formula; symmetry; system; functional; result
TiMnCoPt; Pmmm, No. 47; -; MACE-MPA-0 (machine-learned potential); min. optical phonon freq. at Γ (imag. as negative) 135.4 cm^-1
ordered CdS0.25Se0.25Te0.5; I-42m, No. 121; -; Stillinger-Weber (force field); min. optical phonon freq. at Γ (imag. as negative) 90.30 cm^-1
L12 TiPd3; Pm-3m, No. 221; under biaxial strain of +2.4% in the (111) plane; LDA; min. optical phonon freq. at Γ (imag. as negative) 119.1 cm^-1
C2H6N10S2; P-1, No. 2; under 6 GPa; rVV10; min. optical phonon freq. at Γ (imag. as negative) 129.6 cm^-1
Al5N3PAs; Imm2, No. 44; -; PET-MAD-S 1.6 (machine-learned potential); min. optical phonon freq. at Γ (imag. as negative) 90.66 cm^-1
ordered Ta0.5Nb0.5N; P3m1, No. 156; -; PET-MAD-S 1.6 (machine-learned potential); min. optical phonon freq. at Γ (imag. as negative) 59.21 cm^-1
InGaAl8As4P6; Pm; -; PET-MAD-S 1.6 (machine-learned potential); min. optical phonon freq. at Γ (imag. as negative) 51.01 cm^-1
TiTaGaC; P-3m1; -; PET-MAD-S 1.6 (machine-learned potential); min. optical phonon freq. at Γ (imag. as negative) 73.98 cm^-1
BaIrCu2; R-3m, No. 166; -; PBEsol; min. optical phonon freq. at Γ (imag. as negative) 48.43 cm^-1
HfMo3N2; P4mm, No. 99; -; HSE06; min. optical phonon freq. at Γ (imag. as negative) 120.3 cm^-1
Ca3LuNP2; Immm, No. 71; -; MACE-MPA-0+D3(BJ) (machine-learned potential); min. optical phonon freq. at Γ (imag. as negative) 79.15 cm^-1
Co2Cu3Ni3; Pm; -; PET-OMat-S (machine-learned potential); min. optical phonon freq. at Γ (imag. as negative) 137.3 cm^-1
Sc3Ag2; I4/mmm, No. 139; -; PET-OMat-S (machine-learned potential); min. optical phonon freq. at Γ (imag. as negative) 94.56 cm^-1
manganese sulfate (MnSO4); Cmcm, No. 63; -; PBEsol; min. optical phonon freq. at Γ (imag. as negative) 91.24 cm^-1
Fe3CuN; Pm-3m; -; PET-OMat-S (machine-learned potential); min. optical phonon freq. at Γ (imag. as negative) 138.0 cm^-1
La2Au6Al; P-3m1, No. 164; -; MACE-MPA-0 (machine-learned potential); min. optical phonon freq. at Γ (imag. as negative) 39.42 cm^-1
PbCdSe2; I-42d, No. 122; -; SOGGA; min. optical phonon freq. at Γ (imag. as negative) 24.46 cm^-1
cadmium selenate (CdSeO4); Pmn21, No. 31; -; PBEsol; "min. optical phonon freq. at Γ (imag. as negative) 64.68 cm^-1; mean high-frequency relative permittivity 3.673; direction-averaged n(0) 1.917"
Ni2Se3; R-3m, No. 166; -; rVV10; min. optical phonon freq. at Γ (imag. as negative) 56.96 cm^-1
Pd5Si2; C2/c; -; MACE-MPA-0 (machine-learned potential); min. optical phonon freq. at Γ (imag. as negative) 50.57 cm^-1
CaAgTeF; P4/nmm; -; PET-MAD-S 1.6 (machine-learned potential); min. optical phonon freq. at Γ (imag. as negative) 53.50 cm^-1
U2NBiS2; P-4m2, No. 115; -; SevenNet-0 (machine-learned potential); min. optical phonon freq. at Γ (imag. as negative) -238.4 cm^-1
TaTi2SiC4; P3m1, No. 156; -; PET-OMat-S (machine-learned potential); min. optical phonon freq. at Γ (imag. as negative) 93.59 cm^-1
C16H22Br6F2P2Sn; P-1, No. 2; -; SevenNet-l3i5+D3(BJ) (machine-learned potential); min. optical phonon freq. at Γ (imag. as negative) 17.59 cm^-1
C10F8; P21/c, No. 14; under 1.5 GPa; HSE06+D3(BJ); min. optical phonon freq. at Γ (imag. as negative) 35.16 cm^-1
WTaS4; P-6m2; -; rev-vdW-DF2; min. optical phonon freq. at Γ (imag. as negative) 23.00 cm^-1
Fe2CoNi8; C2/m; -; SevenNet-l3i5 (machine-learned potential); min. optical phonon freq. at Γ (imag. as negative) 132.2 cm^-1
Fe2Co4Pd; R3m, No. 160; -; EAM (force field); min. optical phonon freq. at Γ (imag. as negative) 48.19 cm^-1
Ca2SbPO6; Cmcm; -; PET-OMat-S (machine-learned potential); min. optical phonon freq. at Γ (imag. as negative) -93.42 cm^-1
Ca2PtCuAl4; Amm2, No. 38; -; SevenNet-l3i5 (machine-learned potential); min. optical phonon freq. at Γ (imag. as negative) 85.96 cm^-1
HfAlGa2; P4/mmm; -; r2SCAN; min. optical phonon freq. at Γ (imag. as negative) 104.8 cm^-1
Li4UO5; I4/m, No. 87; under biaxial strain of +2.25% in the (001) plane, other dimensions fixed; HSE06; min. optical phonon freq. at Γ (imag. as negative) 96.16 cm^-1